{"formula": "HfTi₂IrSi₄", "sg": "Pm, no. 6", "case": "+1.5% (001) biaxial strain", "xc": "GGA-PBEsol", "maximum first-shell Ti–neighbour separation r_max [Å]": 2.776, "ε⊥ (normal to the (001) plane) [%]": -1.742}
{"formula": "TiMo₂NbS₈", "sg": "P3m1, no. 156", "xc": "PBE+D3(BJ)", "computed bandgap [eV]": 0.0}
{"formula": "ordered Ga₀.₈Al₀.₂P", "sg": "I-4m2, no. 119", "xc": "LDA", "remark": "doubtful", "me* [m0]": 0.34}
{"formula": "Pt₅InPb", "sg": "P4/mmm, no. 123", "xc": "GGA-PBE", "lattice parameter a [Å]": 4.020, "c-axis lattice parameter [Å]": 8.057, "calculated density [g cm⁻³]": 16.55, "mean nearest-neighbor separation [Å]": 2.840}